Calculated properties

tetragonal In₂Sc₂Al₃N₇ [I4/mmm, No. 139], -0.75% (001) biaxial strain
functional: PBEsol
electron band mass: 0.26 m₀

orthorhombic Ti₂HfN [Cmmm, No. 65]
functional: BLYP
mean atomic volume: 15 Å3/atom

tetragonal Hg₂Cd₃S₃Te₂ [I-4m2, No. 119], [001] axis strained uniaxially by +2.4%
functional: PBEsol
mean atomic volume: 29 Å3/atom

hexagonal Bi₂Zn [P6/mmm, No. 191]
functional: PBEsol
remark: doubtful
average electron speed at the Fermi level: 10.33 10⁵ m/s

tetragonal CdNiPt₄ [P4/mmm, No. 123]
functional: HSE06
calculated bandgap: 0.0 eV

tetragonal Al₄NiPtRu₂ [P4mm, No. 99]
functional: MACE-MPA-0 (machine-learned potential)
remark: without LO-TO splitting
highest phonon wavenumber at q = 0 (without LO–TO splitting): 356 cm⁻¹

monoclinic AlLaPAs [Cm, No. 8]
functional: r2SCAN
ΔH_f: -1.0 eV/atom

Ca2Ir4InGe3 [P-4m2], -1.2% uniaxial strain along [001]
functional: OFR2
density of electronic states g(E) within roughly 0.2 eV on either side of the Fermi level: 0.431 states/eV per atom

Ag4Al3GaTe8 [Cm], -4.5% uniaxial strain along [001], other dimensions held
functional: AM05
density of electronic states g(E) within roughly 0.4 eV on either side of the Fermi level: 0.093 states/eV per atom

cubic MnCaBa₂O₆ [Fm-3m, No. 225]
functional: HSE06
largest local spin magnetic moment μ_spin: 2.942 Bohr magnetons

hexagonal CrCuO₂ [P6₃/mmc, No. 194], +0.75% (0001) biaxial strain
functional: LDA
net spin moment: 0.8 Bohr magnetons per atom

orthorhombic WV₂Ti [Immm, No. 71]
functional: r2SCAN
crystal density: 9.356 g/cm3
average nearest-neighbor distance ⟨d_NN⟩: 2.604 Å
lattice constant a: 3.097 Å
cell length b: 4.429 Å
cell length c: 8.632 Å
average distance from the W site to its 8 nearest neighbors: 2.637 Å